Calculated properties

DD-r²SCAN predicts that the (Hᵢ–V_{As}) defect complex in gallium monoarsenide (GaAs) (overall spin moment 1 μB when the defect charge is -1, 0 μB when it is -2) (remark: one charge is never the lowest (negative U); the same atoms are lower as another defect; one vibration describes it poorly; from an extrapolated curve; such values missed their lab check) has a Huang Rhys factor (charge -1, from the geometry of charge -2) of 46.